DFT results

| Crystal | Space group | System | Functional | Remark | Result |
|---|---|---|---|---|---|
| MgO | - | native O interstitial (Oᵢ), charge -1, spin 1/2, about D3d symmetry, nucleus: Mg with 6 O at 1.85 to 2.25 Å, 1.85 Å from the atom with the most spin, mean of 6 alike | DD-PBE0 on HSE06 geometries | this charge is never the stable one | magnesium-25 quadrupole coupling constant eQV_zz/h -18.6 MHz; net unpaired spin inside the atomic Voronoi polyhedron -0.003 electrons |
| single Cu adatom at an In-substituted close-packed step of Cu(100), with every second edge atom replaced by In | - | - | RPBE | the same calculation in r2SCAN+rVV10 missed its lab check on barriers; the adatom is metastable, as it's lower once it enters or rearranges the surface; it may sink or react before it hops; the added element's arrangement is assumed | diffusion barrier for hops on the terrace above the step 0.510 eV; diffusion barrier for hopping along the lower step edge 0.379 eV; energy barrier for an adatom at the upper step edge to hop down to the lower terrace 0.548 eV; saddle-point energy for hopping down the step relative to the terrace-diffusion saddle point 0.094 eV; E_ex for descent of the step (from the upper edge) 0.171 eV; excess energy of the exchange-descent transition state over the terrace-diffusion transition state -0.284 eV |
| O vacancy in a TiN(001)/amorphous Al₂O₃/TiN(001) stack | - | amorphous Al₂O₃ region, 5.4 Å away from the last atomic plane of the electrode at interface 1, bonded to 3×Al, 8.6×10¹³ cm⁻² | LAK | one site in one model; includes a wider rearrangement of the stack; a lone defect's would differ; not checked against measurements | formation energy with E_F at the electrode Fermi level, relative to O₂ molecules 5.26 eV; energy change for transferring the O from this site into the electrode in place of an inner N, which shifts towards or into the interface (negative when favourable) 5.84 eV; O scavenging energy, site to pre-existing electrode N vacancy (negative if favorable) 0.77 eV; interface segregation energy of O from this site, nearer interface (negative if favourable) 0.10 eV |
| bare (010) surface of NiSi (space group Pnma, b < a and b < c) | - | surface Si atom (bonded to 4 Ni and Si, and to W of the adsorbate; 0.2 Å above the adsorbate-free surface's top heavy atom) beside reacted WOCl4 (split into Cl3OW (on Ni and Si) and Cl (on Si)), areal coverage of 0.89 per square nanometer | r2SCAN+rVV10 | the thin slab distorts; the surface is metastable, as it has a lower form; other products may be lower | smallest bonded Si–Ni distance 2.29 angstrom; maximum Si–Ni bond length 2.50 angstrom; bond length d(Si-Si) 2.53 angstrom; d(Si–W_ads) 2.43 angstrom |
| AlSb | - | O at an interstitial site (Oᵢ), N_defect = 1e20 cm^-3, charge state -2, free-carrier scattering omitted | HSE06 (partly with r2SCAN force constants) + T-matrix and Boltzmann transport | the same calculation in r2SCAN missed its lab check on dopants that give free carriers; the defect's scattering is probably a little low | lattice thermal conductivity (T = 300 K, boundary mean free path Λ_b = 20 nm) 3.63 W/(m·K); lattice thermal conductivity (T = 300 K, boundary mean free path Λ_b = 100 nm) 6.52 W/(m·K); lattice thermal conductivity (T = 300 K, boundary mean free path Λ_b = 1000 nm) 11.5 W/(m·K) |
| RuAl | Pm-3m, #221 | vacancy-assisted Fe migration, occupying the Ru lattice site, associated with a missing Ru atom | DFT (r2SCAN) | not checked against measurements; an upper bound; activation energies built on it missed their lab check | migration barrier in all three dimensions 2.29 eV; peak energy of the highest impurity–vacancy exchange step, measured from the most strongly bound impurity–vacancy pair 1.98 eV |
| nitrided SiO₂/4H-SiC (polar faces) | - | Si atom (bonded to 4 O at 1.58 to 1.80 Å; 3.0 Å from the defect's centre; 3.8 Å into the amorphous SiO2 from the interface at the Si face (0001) of 4H-SiC) at an O vacancy (charge +2; 5.4 Å into the amorphous SiO2 from the interface at the Si face (0001) of 4H-SiC) in a stack | PBEsol ΔSCF on HSE06 geometries | atoms' shifts narrowly missed their lab check; one small model of the interface; atoms move off their sites; a final state kept from drawing electrons into an empty level; the frozen core made Si's shifts 12% too large in test molecules; includes this model's interface dipole | Si 2p core-level shift relative to the mean binding energy inside defect-free 4H-SiC 4.34 eV; initial-state (IS) core-level shift ΔE_IS of Si 2p, with the mean binding energy inside defect-free 4H-SiC taken as zero 3.03 eV; screening contribution to the Si 2p binding-energy shift, referenced to the average peak position inside the 4H-SiC without the defect 1.31 eV |
| slab model of the orthorhombic Pca21 Hf₀.₅Zr₀.₅O₂ (010) surface (free-standing, 6 cation layers) | - | peroxide-forming O adatoms at a coverage of 1 per 27 Å² on each side, polar axis along [001], Hf and Zr on alternating planes | one-shot HSE06 on r2SCAN+rVV10 orbitals and geometries | not checked against measurements; the k-mesh can miss a band edge | IP (surface with the higher vacuum level) 8.18 eV; E_vac − E_VBM at the surface with the lower E_vac 8.08 eV; electron affinity (EA) at the higher-vacuum-level face 2.79 eV; electron affinity (EA) on the lower-vacuum-level side 2.68 eV; calculated bandgap (counting any surface states) 5.4 eV |
| GaN | - | native N interstitial (Nᵢ), ground-state configuration in each charge state | DFT (r2SCAN) | not checked against measurements | (+/0) defect level above the top of the valence band 1.46 eV; d(E_T − E_V)/dp, +1/0 level -6 meV/GPa; pressure coefficient of the (+1/0) transition level relative to the conduction band, as depth below the CBM 42 meV/GPa |
| amorphous InGaZnO4 | - | O atom (bonded to 3 In and 1 Ga; 3.05 Å from the defect) at an O vacancy holding one H (charge -1; as H on metal; the missing O was bonded to 1 In and 3 Zn; nearest metals In at 1.4 Å, Zn at 2.2 Å, Zn at 2.4 Å, Zn at 3.0 Å and In at 3.2 Å) | HSE06 on r2SCAN geometries | such values missed their lab check; a learned potential made the glass; metals trap two of the electrons, and in HSE06 such forms are almost never as stable as charge +1; includes a lasting rearrangement of the glass | C_Q(¹⁷O) -2.73 MHz |
| amorphous In-Ga-Zn-O (In:Ga:Zn = 3:1:2) | - | O atom (bonded to 2 Ga and 1 Zn; to 1 In, 2 Ga and 1 Zn without the defect; 3.29 Å from the defect) at interstitial H (charge +1; as a hydroxyl; nearest metals Zn at 2.5 Å, In at 2.5 Å, Zn at 2.7 Å, In at 2.8 Å and Ga at 3.5 Å) | DFT (r2SCAN) | such values missed their lab check; a learned potential made the glass; includes a lasting rearrangement of the glass | C_Q(¹⁷O) 4.53 MHz; electric field gradient asymmetry parameter 0.13 |
| 5-layer stack of WS2 in AbA BcB CbC BaB AbA stacking | - | stacking listed bottom to top, anions in uppercase | r2SCAN+rVV10 | not checked against measurements | ΔV (electrostatic potential averaged over atomic sites, layer 5 − layer 4, counted from the bottom) -7.5 mV; net electron transfer from layer 4 to the overlying layer 5 0.05 ×10¹² cm⁻² |
| gaseous Ir(NH3) | - | name: ammineiridium | ωB97X-D3(BJ) | - | Hirshfeld charge of the iridium atom -0.31 e; Hirshfeld fragment charge of the coordinated ammonia molecule 0.31 e; integrated spin density on the Ir atom (Hirshfeld partitioning) 1.00; ammine ligand spin population (Hirshfeld) 0.00 |
| La-W co-doped m-HfO₂ (P21/c), 12.5 cat% La and 6.25 cat% W | - | fully relaxed, single Hf₂₆La₄W₂O₆₄ SQS | hybrid DFT (HSE06) | not checked against measurements; the monoclinic phase is strongly distorted | shortest edge length of the pseudo-cubic unit cell 5.142 angstrom; b_pc (a_pc ≤ b_pc ≤ c_pc) 5.217 angstrom; longest pseudocubic lattice parameter 5.499 angstrom |
| solid Al(CH2tBu)2(acac) (CH2tBu has SMILES CC(C)(C)[CH2-]) | - | molecular crystal, space group P-1, Z = 2 in the primitive cell, hypothetical structure based on the In analogue | r2SCAN+rVV10//rev-vdW-DF2 | the same calculation in rev-vdW-DF2 missed its lab check on differences between like compounds | ΔE_sub (static, no vibrations) 113.3 kJ mol⁻¹; heat of sublimation at 298 K (approximated as static energy − 2RT) 108.4 kJ mol⁻¹ |
| amorphous In-Zn oxide (In:Zn = 1:3) | - | H on metal at an O vacancy holding one H (charge -1; with two electrons trapped on metals) | DFT (r2SCAN) | such values missed their lab check, which had only other elements; a learned potential made the glass; most sites may ionize in a larger cell; some sites include a lasting rearrangement of the glass; most sites are probably less stable than at charge +1 | ²H C_Q magnitude (mean of 9 sites) 0.065 MHz; magnitude of the ²H NQCC C_Q, lowest of 9 sites 0.041 MHz; largest absolute ²H quadrupole coupling constant C_Q among 9 sites 0.082 MHz; 1σ dispersion in the magnitude of C_Q (e²qQ/h) for ²H over 9 sites 0.013 MHz; size of the quadrupole coupling C_Q of ²H (mean over the 4 sites where it's bonded to 1 In and 1 Zn) 0.070 MHz; size of the quadrupole coupling C_Q of ²H (mean over the 4 sites where it's bonded to 2 Zn) 0.062 MHz |